Task: estimate the PBEsol with a finer k-mesh on r²SCAN+rVV10 geometries result for a shorted metal-ferroelectric-metal structure of Pca2_1 Hf0.5Zr0.5O2(001) with W(110) as top and bottom electrodes (8 cation planes thick, ordered alloy, bcc W strained to fit the film, abrupt single-domain model, polarization counted from cubic fluorite, with Sc in place of all the outermost cations and 1/2 O removed for each outermost cation at its top interface, at the bottom electrode) (remark: the same calculation in r2SCAN+rVV10 missed its lab check; includes any change in the interface's bonding).
Answer: Φ_n(P away from electrode) − Φ_n(P toward electrode) -0.58 eV